Nb₃Li (space group Cmme); DFT-PBEsol; net spin moment: 0.00 μB per atom
rock salt cerium monosulfide; DFT-r2SCAN; net spin moment: 0.00 μB per atom